Simulation summary

- Sc2ZnSe4 spinel: r2SCAN+rVV10 first-step mass loss due to Se release 16.8 %
- AlInSe2 [I4/mcm]: r2SCAN+rVV10 first-step mass loss due to Se release 52.7 %
- InCuP2Se6 [P-31c]: r2SCAN+rVV10 first-step mass loss due to Se release 22.1 %